First-principles data

a-SiO2 surface covered with fluorine at 4.1 atoms/nm², reaction Mo(CO)6 → Mo(CO)5* + CO, 1.45 nm² cell; r2SCAN+rVV10 (remark: one patch of a glass that a learned potential made; the saddle may be that of another motion; the slab has a lower form); dTS(Mo–F) of the bond formed in the reaction: 2.81 Å; dTS(Mo–C) of the bond cleaved in the reaction: 3.42 Å; lower limit of the transition-state imaginary frequency: 50 cm^-1; ZPE contribution to the energy of the transition state measured from the separated reactants: -0.04 eV